Calculated properties

Calculations on Cs2IrBr4Cl2 in I4/mmm with r²SCAN+rVV10 yield a dNN(Ir–Cl) of 2.35 Å, a dNN(Ir–Br) of 2.48 Å and a dNN(Cs–Cl) of 3.65 Å.
With r²SCAN+rVV10, we obtain for LaGaBi2 in P4/mmm a dNN(Ga–Bi) of 3.40 Å and a dNN(La–Bi) of 3.40 Å.
With r²SCAN+rVV10, we obtain for CaAl2Cl8 in I41/acd a dNN(Al–Cl) of 2.13 Å and a dNN(Ca–Cl) of 2.77 Å.
Calculations on difluorophenol in P212121 with r²SCAN+rVV10 yield a dNN(H–O) of 0.98 Å, a dNN(C–H) of 1.08 Å, a dNN(C–F) of 1.34 Å and a dNN(C–O) of 1.36 Å.
Calculations on Sc4PtZn2Ga in R-3m with r2SCAN meta-GGA yield a dNN(Sc–Pt) of 2.82 Å, a dNN(Sc–Zn) of 2.84 Å and a dNN(Sc–Ga) of 2.89 Å.
With r²SCAN+rVV10, we obtain for C12H13Br2N3Pd in P-1 a dNN(H–C) of 1.08 Å, a NN C–C separation of 1.33 Å, a dNN(N–C) of 1.34 Å, a dNN(Pd–C) of 1.98 Å and a dNN(Pd–Br) of 2.44 Å.
With r²SCAN+U, we obtain for NaMnAsO4 in Pnma a dNN(As–O) of 1.68 Å, a dNN(Mn–O) of 2.12 Å and a dNN(Na–O) of 2.33 Å.
Calculations on Zr2ON2 in Cm with r2SCAN meta-GGA yield a dNN(Zr–N) of 2.08 Å and a dNN(Zr–O) of 2.09 Å.
With r2SCAN meta-GGA, we obtain for β-Ni3Sb in Fm-3m a NN Ni–Ni separation of 2.54 Å and a dNN(Ni–Sb) of 2.54 Å.
With r²SCAN+rVV10, we obtain for Sr2InBi2 in Cmc21 a dNN(In–Bi) of 3.01 Å and a dNN(Sr–Bi) of 3.34 Å.
Calculations on ordered Ba0.5Sr0.5In0.5Ga0.5 in Amm2 with r2SCAN meta-GGA yield a dNN(In–Ga) of 2.92 Å, a dNN(Sr–Ga) of 3.44 Å and a dNN(Ba–In) of 3.54 Å.
Calculations on Sr2MgZnBi4 in I-4m2 with r²SCAN+rVV10 yield a dNN(Mg–Bi) of 2.91 Å, a dNN(Zn–Bi) of 2.91 Å, a NN Bi–Bi separation of 3.21 Å and a dNN(Sr–Bi) of 3.48 Å.
With r²SCAN+U, we obtain for manganese tetrafluoride in I41md a dNN(Mn–F) of 1.71 Å.
Calculations on CaAg4Br8 in R-3m with r²SCAN+rVV10 yield a dNN(Ag–Br) of 2.69 Å and a dNN(Ca–Br) of 2.85 Å.
Calculations on AgRuO3 in R-3 with r2SCAN meta-GGA yield a dNN(Ru–O) of 1.94 Å and a dNN(Ag–O) of 2.30 Å.
Calculations on NiRhZnSn in F-43m with r2SCAN meta-GGA yield a dNN(Ni–Sn) of 2.65 Å, a dNN(Ni–Zn) of 2.65 Å and a dNN(Rh–Zn) of 2.65 Å.